{"compound": "trisilicon tetranitride (Si3N4)", "system": "N PKA, β-Si3N4 lattice, threefold-axis site, 3 Si nearest neighbours, 182-atom supercell, 0 K, displacement direction [-0.73 0.22 0.51 1], 40° from the closest bond direction, line passing 0.4 Å from the Si atom 4.3 Å ahead", "method": "r²SCAN molecular dynamics", "remark": "not checked against measurements; may depend on what counts as a vacant site", "displacement threshold T_d for generating any Frenkel pair [eV]": 31.1}
{"compound": "hafnium(IV) oxide (HfO2)", "system": "O PKA, monoclinic baddeleyite, a < b < c, β = 99°, 3-fold coordinated by Hf, 192-atom cell at 0 K, recoil about 3° off [-100] and 59° from the nearest bond direction, path passing 1.0 Å from the Hf atom 3.4 Å ahead", "method": "r²SCAN molecular dynamics", "remark": "this method missed its lab check in oxides; the pseudopotentials are a few % off in the closest collision", "displacement threshold T_d for residual damage of any type [eV]": 41.0, "displacement threshold T_d for generating any Frenkel pair [eV]": 41.0}
{"compound": "InGaAs2", "system": "In PKA, ZB with CuAu ordering, 4 As nearest neighbours, 144-atom cell, 0 K, PKA direction ~3° off [001], 50° off the nearest-neighbour bond, straight-line miss distance 2.0 Å at the As atom 1.7 Å ahead", "method": "r²SCAN molecular dynamics", "remark": "not checked against measurements", "displacement threshold T_d for residual damage of any type [eV]": 18.0, "displacement threshold T_d for generating any Frenkel pair [eV]": 18.0}
{"compound": "Si2N2O", "system": "recoiling Si atom, sinoite structure, axes c < b < a, bonded to 3 N and 1 O, 200-atom cell at 0 K, kicked along [-0.32 1 -0.84], 36° from pointing at a bonded neighbour, on a line that passes 1.0 Å from the O atom 3.6 Å ahead", "method": "r²SCAN molecular dynamics", "remark": "this method missed its lab check in oxides; the damage lies in a narrow window, as a stronger kick left none", "displacement threshold T_d for residual damage of any type [eV]": 59.0, "displacement threshold T_d for generating any Frenkel pair [eV]": 93.0}